First-principles data

r2SCAN predicts that tetragonal Sr2HfZrO6 [#83] (lattice fixed to that of Sr2HfTiO6) has a harmonic mean of the directional hole effective masses of 1.236 m₀.

vdW-DF2 gives orthorhombic ordered Zr0.25Hf0.75Si [#25] (under 9 GPa pressure) an electronic density of states near the Fermi level (within about 0.2 eV) of 0.397 states/eV per atom.

WC predicts that rhombohedral Y2InGaO6 [#146] (under 8 GPa pressure) has a CBM effective mass of 0.35 m₀.

PBE+D3(BJ) predicts that Al4Sb3As [P-43m] has a CBM effective mass of 0.17 m₀.